ωB97M-V//ωB97X-D3(BJ) run on gas-phase dissociation BCl(OMe) → BCl + OCH3 (remark: not checked against measurements) finished: BDE at 0 K = 4.00 eV